Simulation summary

[harmonic transition-state theory on rev-vdW-DF2] transfer of the cyclo-CCHCHCHCH ligand from the Rh adatom of Rh(cyclo-CCHCHCHCH)* to the Rh(211) surface (remark: this method missed its lab check on barriers): log10 of the forward rate constant in s⁻¹ (200 °C) = 2.8, log10 of the forward rate constant in s⁻¹ (300 °C) = 4.6, log10 of the forward rate constant in s⁻¹ (400 °C) = 5.9, log10 of the backward rate constant in s⁻¹ (300 °C, per site at unit coverages) = 4.9
[harmonic transition-state theory on rev-vdW-DF2] HI* + Cl* → HCl* + I* over Mo(110) at an Cl precoverage of 8.9 per nm², 1.12 nm² surface supercell (remark: this method missed its lab check on clean surfaces' barriers): log10 of the forward rate constant in s⁻¹ (200 °C, per site at unit coverages) = 3.7, log10 of the forward rate constant in s⁻¹ (300 °C, per site at unit coverages) = 5.1, log10 of the forward rate constant in s⁻¹ (400 °C, per site at unit coverages) = 6.1
[harmonic transition-state theory on RPBE//rev-vdW-DF2] the reaction CH3CH2CH2CH* → CH3CH2CH2C* + H* on Ru(0001): log10 of the forward rate constant in s⁻¹ (200 °C) = 13.0, log10 of the forward rate constant in s⁻¹ (300 °C) = 13.1, log10 of the forward rate constant in s⁻¹ (400 °C) = 13.1, log10 of the backward rate constant in s⁻¹ (300 °C, per site at unit coverages) = 6.9
[harmonic transition-state theory on rev-vdW-DF2] the reaction ZnCl* → Zn* + Cl* on Ir(111) (remark: this method missed its lab check on barriers): log10 of the forward rate constant in s⁻¹ (200 °C) = 7.0, log10 of the forward rate constant in s⁻¹ (300 °C) = 7.9, log10 of the forward rate constant in s⁻¹ (400 °C) = 8.5, log10 of the backward rate constant in s⁻¹ (300 °C, per site at unit coverages) = 10.4